HfO2/Ge(001), added Cl atom (bonded to 1 Ge at 2.22 Å and 1 Hf at 3.03 Å with an angle of 125°; 1.2 Å into the amorphous HfO2 from the interface) at a Ge dangling bond (backed by three Ge) with added Cl (charge 0; 0.2 Å into the amorphous HfO2 from the interface) in a stack; HSE06 (remark: one small model of the interface; includes a wider rearrangement of the stack); IAO partial charge on Cl in the ground state: -0.22 e